MgSbO₃ in R3̄, in the unit cell of MgBiO₃ by GGA-PBEsol -> calculated band gap 1.3 eV